Calculated properties

Calculations on GdYO3 [Pnma] with r2SCAN meta-GGA yield a formation energy of -3.72 eV/atom.
Calculations on Tl2MgNpSe4 [P2/m] with r2SCAN+rVV10 shifted to the HSE06 gap yield a refractive index at long wavelengths of 2.84, an electronic permittivity of 8.08, a refractive index at 589 nm of 3.34, a birefringence at long wavelengths of 0.211, a birefringence at 589 nm of 0.348 and an onset of direct absorption at 1 per μm of 1.84 eV.
Calculations on YbZn2Sb2 [P-3m1] with r2SCAN+rVV10 yield a states at the Fermi level of 0.23 per eV per atom.
With r2SCAN meta-GGA, we obtain for RbURuO6 [Imma] a distance to the next valence band of its spin of 0.04 eV.
With r2SCAN meta-GGA, we obtain for Ca2LaY [P4mm] an absorption of a small sphere in water (400 to 700 nm) of 33 μm²/μm³ and an absorption of a small sphere in water (700 to 1350 nm) of 5.7 μm²/μm³.
Calculations on CsRbNiCl4 [P21/m] with r2SCAN+U+rVV10 shifted to the HSE06 gap yield a refractive index at 589 nm (at 36° from a) of 1.68, a refractive index at 589 nm (along b) of 1.68 and a refractive index at 589 nm (at 51° from c) of 1.72.
With r2SCAN+rVV10, we obtain for C23H32N4 [P1] an energy above hull of 154 meV/atom, a cohesive energy of 4.65 eV/atom and a density of 1.23 g/cm³.
Calculations on BaCu4Ga4 [I4/m] with r2SCAN meta-GGA yield a mean Bader charge (Ba) of 1.30 e, a mean Bader charge (Cu) of -0.35 e and a mean Bader charge (Ga) of 0.03 e.
With r2SCAN+rVV10, we obtain for Sr2Ca3LaTe6 [C2/m] a mean Bader basin volume (Sr) of 20.1 Å³, a mean Bader basin volume (Ca) of 14.9 Å³, a mean Bader basin volume (La) of 24.9 Å³ and a mean Bader basin volume (Te) of 49.1 Å³.
With r2SCAN meta-GGA, we obtain for TbMn6Ge6 [P6/mmm] a nearest neighbours (Mn–Ge) of 2.52 Å, a nearest neighbours (Ge–Ge) of 2.53 Å and a nearest neighbours (Tb–Ge) of 2.81 Å.
With r2SCAN meta-GGA, we obtain for Y3Ag4SnS8 [R-3m] a mean Bader basin volume (Ag) of 18.8 Å³, a mean Bader basin volume (Y) of 14.3 Å³, a mean Bader basin volume (Sn) of 18.0 Å³ and a mean Bader basin volume (S) of 25.4 Å³.
With r2SCAN meta-GGA, we obtain for Mg7Ag12Ga [R3m] a volume of 17.6 Å³/atom.
Calculations on LaGeTeO6 [P312] with r2SCAN meta-GGA yield a bulk modulus of 142 GPa.
Calculations on CaYCuS3 [Pnma] with r2SCAN meta-GGA yield a mean Bader charge (Ca) of 1.55 e, a mean Bader charge (Y) of 1.99 e, a mean Bader charge (Cu) of 0.38 e and a mean Bader charge (S) of -1.31 e.
With r2SCAN meta-GGA, we obtain for Cs2AmNb2O7 [Cmcm] a quadrupole coupling size (Nb) of 61.4 MHz and a highest NQR line (Nb) of 10.2 MHz.
With r2SCAN meta-GGA, we obtain for La6GeN4 [Cmcm] a mean Bader basin volume (La) of 22.6 Å³, a mean Bader basin volume (Ge) of 34.2 Å³ and a mean Bader basin volume (N) of 17.0 Å³.